r2SCAN run on (010)-oriented tin sesquiselenide surface in #62, d_slab = 4.0 Å finished: E_vac − E_VBM = 5.96 eV
r2SCAN+D3(BJ) run on Zr3GeO in #63 finished: density of states within about 0.2 eV of the Fermi energy = 0.350 states/eV per atom